| Crystal | Space group | System | Method | Remark | Spin population summed over all Hf atoms [electrons] | Spin population summed over all Mg atoms [electrons] | Spin population summed over all N atoms [electrons] | Spin population summed over all O atoms [electrons] |
|---|---|---|---|---|---|---|---|---|
| HfO2 | Pca2_1, No. 29 | nitrogen–magnesium defect pair (NO–MgHf), q = +2, S = 1/2, 3-fold coordinated O site with a mean Hf–O distance of 2.10 Å, approximate C1 symmetry | r²SCAN on HSE06 geometries | the electron may be partly the host's own | 0.03 | 0.00 | 0.58 | 0.39 |